DFT results

Formula & Space group & Case & Method & Remark & Magnetic moment [μB/atom] \\
\hline
triclinic C$_{14}$H$_{10}$Cl$_{4}$FeO$_{2}$S$_{7}$ & P-1, triclinic & at 4 GPa & r²SCAN+D3(BJ) & - & 0.13 \\
Co5Cu3 & R-3m & - & BEEF-vdW & - & 1.02 \\
Co3Ni5Al4 & P3m1 & - & BEEF-vdW & doubtful & 0.31 \\
BaTi2InO6 & Cm & - & HSE06 & - & 0.10 \\
tetragonal KNaMnH$_{6}$ & I-4m2, tetragonal & - & rMGGAC & - & 0.33 \\
trigonal W$_{2}$MoVTe$_{8}$ & P3m1, trigonal & (0001) biaxial strain, ε = +1.5% & HSE06 & - & 0.08 \\
monoclinic H$_{4}$FeO$_{2}$Br$_{2}$ & C2/m, monoclinic & - & r2SCAN & - & 0.44 \\
trigonal Ir$_{2}$Co$_{7}$Ni & P3m1, trigonal & - & PBEsol & - & 1.23 \\